Computed values

crystal, symmetry, case, functional, remark, result
Si dangling bond back-bonded to two Si and one O near the HfSiO4/Si(001) interface, -, "0.6 Å into the Si from interface 2, the lower (001) face of Si against HfSiO4, total charge 0, reaction: Si-H → bare Si + H in a nearby bond", RPBE, one path at one site in one model; the products have a lower arrangement; the same calculation in HSE06 missed its lab check, "reverse reaction barrier 0.46 eV; reaction energy, ΔE 2.08 eV"
HfZrO4, "P-1, No. 2", "interstitial tungsten atom, chemically ordered alloy", r2SCAN, the spin is unsure; a lower state may be missing, "m_loc(W), q = +5, PAW-sphere projection 0.63 Bohr magnetons; m_loc(W), q = +3, PAW-sphere projection 0.64 Bohr magnetons; m_loc(W), q = +1, PAW-sphere projection 0.74 Bohr magnetons"
reaction Ti(CH3CH(CH2)CH3)Cl3* → Ti(CH3C(CH2)CH3)Cl3* + H* on Al-terminated γ-TiAl(110), -, -, r²SCAN+rVV10//rev-vdW-DF2, the same calculation in rev-vdW-DF2 missed its lab check; the slab's lower magnetic state isn't used; further bonds break past the saddle, energy barrier for the surface reaction from the adsorbed initial state 0.74 eV
N2 adsorbed on Ru(0001) precovered with 1 ML H in fcc hollows, -, "adsorbed as the whole molecule, 0.99 per square nanometre", r²SCAN+rVV10, -, "surface preparation energy (distortion to the adsorption geometry) 0.00 eV; adsorbate strain energy (distortion/interaction analysis) 0.00 eV; interaction energy between the deformed adsorbate and the deformed surface -0.11 eV; ΔEc,nl on adsorption (nonlocal dispersion term) -0.09 eV; zero-point energy change upon adsorption (ΔZPE) 0.01 eV; highest harmonic vibrational frequency of the adsorbate 2423 1/cm"